Calculated properties

formula, space group, case, functional, remark, result
BaCuBr3, P21/c, -, HSE06, -, calculated band gap 4.13 eV
cubic PdMgTe (100), F-43m, -, RPBE, -, ΔE_H (RPBE) 0.46 eV
Sr4(CN2)N2, Pnma, -, r2SCAN, -, shear modulus 21 GPa; elastic modulus (E) 55 GPa
rhombohedral BiTlTe2 (0001), R-3m, -, "HSE06, as a correction to r²SCAN+rVV10", -, ionisation energy calculated with HSE06 3.90 eV; hybrid-functional (HSE06) electron affinity at the most stable facet 3.38 eV
monoclinic Sn3O4, P21/c, As-on-Sn substitution (As_Sn), "r²SCAN+rVV10, against HSE06's band edges", -, "donor ionization energy 0.14 eV; EA − EV 2.34 eV; deepest defect transition level, from the nearer of the VBM and CBM 0.14 eV"
tetragonal In3Co, P42/mnm, -, r²SCAN+rVV10, -, elongation of the equilibrium morphology 1; flatness of the Wulff construction 1.05; relative area of the most exposed facet family in the Wulff construction 43 %; surface energy weighted by Wulff facet area fractions 1.08 J m⁻²; formation energy of a 5-nanometer particle 0.154 eV atom⁻¹; sphericity of the Wulff shape 0.95
rhombohedral SnInCl3, R-3, -, DD-r²SCANH with spin-orbit coupling, -, "DD-r²SCANH direct–fundamental gap difference Eg,dir − Eg 0.06 eV"
Al2CO, R-3m, N on O's site, a hydrogen-like model (on r²SCAN's band mass), a hydrogen-like estimate, "EA − EV 0.07 eV; deepest defect transition level, from the nearer of the VBM and CBM 0.07 eV"
LiYGe, P-62m, -, r2SCAN, -, volume per atom 20.5 Å³ per atom
VNi2Ir, I-4m2, -, r2SCAN, -, volume per atom 12.0 Å³ per atom
tetragonal Al2ZnZr (111), P4/mmm, -, RPBE, -, ΔE_ads of undissociated CO2 at the RPBE level -0.46 eV
InS, P63/mmc, -, r²SCAN+rVV10, -, bulk modulus B 32 GPa